Simulation summary

1. C2TiV [R-3m, no. 166], temperature: 3200: PET-MAD thermal expansion anisotropy (α_max − α_min along the cell axes) from 300 K to 3200 K in MD with a universal potential 0.7 ppm/°C